Formula	Case	Functional	Remark	Result
clean MgO(100) surface	etch step PF3(g) → F (on 2 Mg) + PF2 (on 2 Mg and 1 O) (PF3 breaking its P-F bond), 1.41 nm² supercell	HSE06-D3(BJ)//r2SCAN+rVV10	the product is barely a minimum	theoretical gap of the thin slab with its surface states (with the products adsorbed) 4.81 eV
amorphous InGaZnO4 (cooled at 270 K/ps)	O atom (bonded to 1 In, 1 Ga and 1 Zn; to 1 In, 1 Ga and 2 Zn without the defect; 2.71 Å from the defect) at an O vacancy (charge +2; the missing O was bonded to 3 In and 1 Ga; nearest metals In at 2.0 Å, In at 2.2 Å, Ga at 2.8 Å, In at 2.8 Å and In at 3.5 Å)	r2SCAN	such values missed their lab check; a learned potential made the glass; the structure isn't a minimum in HSE06; includes a lasting rearrangement of the glass	quadrupole coupling C_Q of ¹⁷O 3.37 MHz; field-gradient asymmetry η 0.78